Q: What does r2SCAN meta-GGA give for LaSn2BiO6 (R-3) (+0.5% uniaxial strain along [11-20])?
A: The ⟨ε⊥⟩ is -0.176 %.

Task: estimate the r2SCAN meta-GGA result for ZrRuSi (P6̄2m, hexagonal) (uniaxial [112̄0] strain of +3%).
Answer: ⟨ε⊥⟩ -0.831 %

Q: What does HSE06 hybrid DFT give for Sc₂GaF₉ (P3̄m1, trigonal) (uniaxial [0001] strain of -3.6%)?
A: The ⟨ε⊥⟩ is 1.438 %.

Task: estimate the DFT (PBEsol) result for Cd₃Dy (I4/mmm, tetragonal) (uniaxial [110] strain of -1.2%).
Answer: ⟨ε⊥⟩ 0.612 %

Task: estimate the HSE06 hybrid DFT result for Cd₄HgZnTe₆ (P3m1, trigonal) (uniaxial [0001] strain of +3%).
Answer: ⟨ε⊥⟩ -0.785 %

Q: What does DFT (PBEsol) give for hcp nickel (P6₃/mmc, hexagonal) (uniaxial [0001] strain of +1.5%)?
A: The ⟨ε⊥⟩ is -0.384 %.

Task: estimate the HSE06 hybrid DFT result for Ga₅Al₂Sb₇ (I4̄m2, tetragonal) (uniaxial [001] strain of -2.4%).
Answer: ⟨ε⊥⟩ 0.769 %

Q: What does r2SCAN meta-GGA give for Hf₄ZrRh (P4/mmm, tetragonal) (uniaxial [001] strain of -1%)?
A: The ⟨ε⊥⟩ is 0.356 %.

Q: What does r2SCAN meta-GGA give for Ni3Sn-type Ti₃In (uniaxial [11̄00] strain of +0.5%)?
A: The ⟨ε⊥⟩ is -0.156 %.

Task: estimate the DFT (PBEsol) result for AgAlGeS4 (I-4) (+2% uniaxial strain along [001]).
Answer: ⟨ε⊥⟩ -0.930 %

Task: estimate the r2SCAN meta-GGA result for Au2In4Sn (I4mm) (-3.6% uniaxial strain along [001]).
Answer: ⟨ε⊥⟩ 1.792 %

Q: What does r2SCAN+D3(BJ) give for ditungsten trinitride (W₂N₃) (P6₃/mmc, hexagonal) (uniaxial [0001] strain of +3.6%)?
A: The ⟨ε⊥⟩ is -0.055 %.